MACE-MPA-0+D3(BJ) (machine-learned potential) gives As_S (site 2 of 2) in monoclinic Ag2B2S3Se [C2] (1 out of 12) a ΔE_sub of 1.53 eV.
LDA predicts that tetragonal Zn3Cu2Nb [P4/mmm] has a density of states within about 0.2 eV of the Fermi energy of 0.379 states/eV per atom.
PET-OMat-S (machine-learned potential) predicts that orthorhombic Bi2ZnCaBa(100) surface [Cmc21] (7.1 Å thick layer) has a specific surface energy of 0.51 J/m^2.
r2SCAN gives neutral O_i in tetragonal Ni3Pd3GeSi5 [P4mm] (48 atoms per supercell, pure elements as reference) a formation enthalpy of 0.36 eV.
r2SCAN gives the (001) surface of Cd2SSe [Pmmn] (7.8 Å film) a specific surface energy of 0.54 J/m^2.
BEEF-vdW gives monoclinic Ti3C2O(010) surface [C2/m] (9.1 Å thick layer) an E_vac − EF of 3.48 eV.
SevenNet-0 (machine-learned potential) gives monoclinic VHfTa8B12 [C2/m] a heat of formation of -0.82 eV/atom.
HSE06 gives Au_Zn (site 2 of 2) in orthorhombic ordered Mg0.25Zn0.75Te [Amm2] (1 out of 12) a ΔE_sub of 1.86 eV.
PBEsol predicts that neutral O_i in rhombohedral InZn2La4 [R-3m] (28 atoms per supercell, pure elements as reference) has a formation enthalpy of -4.91 eV.
rVV10 predicts that F_O (2-fold site) in monoclinic CuSO3 [C2/m] (1 out of 18) has a net spin magnetization integrated over the cell of 1.008 μ_B and a maximum spin magnetic moment on a single atom of 0.465 μ_B.
PBEsol gives C_N (site 2 of 3) in triclinic Al2Ga6N3As5 [P1] (1 out of 6) a ΔE_sub of 1.94 eV.
r2SCAN predicts that monoclinic In3Rh2La2(100) surface [C2/m] (4.7 Å thick layer) has an E_vac − EF of 2.60 eV.